DFT-PBEsol run on NbPbRh [No. 216] finished: directionally averaged hole effective mass (harmonic mean) = 0.427 mₑ, Hill shear modulus = 54.83 GPa, E_Hill = 147.7 GPa, C11 = 236.3 GPa, C12 = 122.3 GPa
BEEF-vdW run on BeCd3SeTe3 [No. 160] finished: directionally averaged hole effective mass (harmonic mean) = 0.303 mₑ, Hill shear modulus = 16.28 GPa, E_Hill = 42.90 GPa, highest zone-center phonon frequency of the computed cell = 392.0 cm^-1, enthalpy of mixing ΔH_mix from the P-43m end members BeCd3Se4 and BeCd3Te4 = 10.89 meV/atom, Poisson's ratio (Voigt–Reuss–Hill average) = 0.318
DFT-r2SCAN run on HfNa2O6Te [No. 148] finished: directionally averaged hole effective mass (harmonic mean) = 3.042 mₑ
HSE06+D3(BJ) run on BrI3Sn [No. 4] (remark: doubtful) finished: directionally averaged hole effective mass (harmonic mean) = 1.123 mₑ
optB86b-vdW run on AgZn2AlSe2S2 [Fmm2] (remark: doubtful) finished: directionally averaged hole effective mass (harmonic mean) = 0.850 mₑ
DFT-r2SCAN run on Pb3Se2Te2Zn [No. 160] finished: directionally averaged hole effective mass (harmonic mean) = 0.696 mₑ
mTASK run on Al2As2BiIn [No. 156] finished: directionally averaged hole effective mass (harmonic mean) = 0.170 mₑ
DFT-PBEsol run on O4RbTaTl2 [No. 8] finished: directionally averaged hole effective mass (harmonic mean) = 1.303 mₑ
r2SCAN+D3(BJ) run on ClFILu [No. 160] (remark: doubtful) finished: directionally averaged hole effective mass (harmonic mean) = 0.614 mₑ
DFT-r2SCAN run on ordered RbBr0.75I0.25 [No. 65] (remark: doubtful) finished: directionally averaged hole effective mass (harmonic mean) = 1.840 mₑ
HSEsol run on Ag2CS3 [No. 11] finished: directionally averaged hole effective mass (harmonic mean) = 0.419 mₑ
DFT (LDA) run on ordered CuBS0.5Te1.5 [No. 5] finished: directionally averaged hole effective mass (harmonic mean) = 0.222 mₑ
TASK run on ordered Hg0.5Cd0.5S0.75Se0.25 [No. 156] finished: directionally averaged hole effective mass (harmonic mean) = 0.323 mₑ
DFT-r2SCAN run on Pb6S2Se3Te [No. 8] (remark: doubtful) finished: directionally averaged hole effective mass (harmonic mean) = 0.142 mₑ
DFT-r2SCAN run on ordered YTa0.5Nb0.5O4 [No. 5] finished: directionally averaged hole effective mass (harmonic mean) = 1.823 mₑ, Hill shear modulus = 72.51 GPa, E_Hill = 188.8 GPa, highest zone-center phonon frequency of the computed cell = 818.6 cm^-1, enthalpy of mixing ΔH_mix from the C2/c end members YTaO4 and YNbO4 = 0.261 meV/atom, Poisson's ratio (Voigt–Reuss–Hill average) = 0.302
r2SCAN+D3(BJ)-ATM+SOC run on AlAsO8SbY [No. 119] finished: directionally averaged hole effective mass (harmonic mean) = 1.775 mₑ